Calculated properties

Compound  Symmetry  Case  Functional  Remark  Result
magnesium zinc selenide MgZn3Se4  P-43m, No. 215  Gd replacing Mg, ordered alloy, elemental reference states for all atomic chemical potentials  rev-vdW-DF2 with HSE06 band edges  the guest's 4f shell is frozen; not checked against measurements  formation energy with Fermi level in mid gap -0.47 eV; most stable charge with Fermi level in mid gap 1 e
Ga7AlAs8  F-43m  Nb on Al's site, an ordered alloy, with the pure elements as reservoirs  DFT-HSE06  a hybrid suits this metal reservoir poorly; not checked against measurements  formation energy with Fermi level in mid gap 2.06 eV; most stable charge with Fermi level in mid gap 0.00 e; formation energy with Fermi level at valence band top (charge +1) 1.74 eV; formation energy with Fermi level at valence band top (charge 0) 2.06 eV
magnesium zinc selenide MgZn7Se8  F-43m, No. 216  Pd replacing Mg, ordered alloy, elemental reference states for all atomic chemical potentials  DFT-HSE06  a hybrid suits this metal reservoir poorly; not checked against measurements  formation energy with Fermi level in mid gap 3.32 eV; most stable charge with Fermi level in mid gap 0.00 e; formation energy with Fermi level at valence band top (charge +1) 2.86 eV; formation energy with Fermi level at valence band top (charge 0) 3.32 eV; formation energy with Fermi level at valence band top (charge -1) 4.71 eV
Ge4SeS3  P-1, No. 2  Ag interstitial, ordered alloy, elemental reference states for all atomic chemical potentials  rev-vdW-DF2 with HSE06 band edges  a lower state may be missing; not checked against measurements  formation energy with Fermi level in mid gap 1.33 eV; most stable charge with Fermi level in mid gap 1 e
quartz-type GeO2  -  Ce replacing Ge, Δμi = 0 for all elements, relative to the elemental phases  r²SCAN with HSE06 band edges  not converged with the cell's size; not checked against measurements  formation energy with Fermi level in mid gap -3.83 eV; most stable charge with Fermi level in mid gap 0.00 e
BiSbTe3  P2/m, No. 10  Ta replacing Bi, ordered alloy, elemental reference states for all atomic chemical potentials  DFT-HSE06  an unsure finite-size correction; a hybrid suits this metal reservoir poorly; not checked against measurements  formation energy with Fermi level in mid gap 0.24 eV; formation energy with Fermi level at valence band top (charge +2) -0.39 eV; formation energy with Fermi level at valence band top (charge +1) 0.04 eV
rhombohedral LaAlO3  -  Er replacing La, Δμi = 0 for all elements, relative to the elemental phases  rev-vdW-DF2 with HSE06 band edges  the guest's 4f shell is frozen; not checked against measurements  formation energy with Fermi level in mid gap 0.47 eV; most stable charge with Fermi level in mid gap 0.00 e
zinc-blende GaSb  F-43m  interstitial Fe, with the pure elements as reservoirs  rev-vdW-DF2 with HSE06 band edges  an unsure finite-size correction; a lower state may be missing; not checked against measurements  formation energy with Fermi level in mid gap 2.39 eV; most stable charge with Fermi level in mid gap 1 e
rhombohedral BaTiO3  -  Na replacing Ti, Δμi = 0 for all elements, relative to the elemental phases  rev-vdW-DF2 with HSE06 band edges  not checked against measurements  formation energy with Fermi level in mid gap 6.67 eV; most stable charge with Fermi level in mid gap -3 e
Aurivillius-phase SrBi2Ta2O9  Cmc21  interstitial Co, with the pure elements as reservoirs  r²SCAN with HSE06 band edges  a lower state may be missing; not checked against measurements  formation energy with Fermi level in mid gap 0.08 eV; most stable charge with Fermi level in mid gap 3 e
luzonite Ga3AlAs4  -  Ni replacing Ga, ordered alloy, elemental reference states for all atomic chemical potentials  r²SCAN with HSE06 band edges  not checked against measurements  formation energy with Fermi level in mid gap 1.52 eV; most stable charge with Fermi level in mid gap -1 e
indium aluminum arsenide In3AlAs4  P-43m, No. 215  Pd replacing Al, ordered alloy, elemental reference states for all atomic chemical potentials  r²SCAN+rVV10 with HSE06 band edges  not checked against measurements  formation energy with Fermi level in mid gap 2.56 eV; most stable charge with Fermi level in mid gap 0.00 e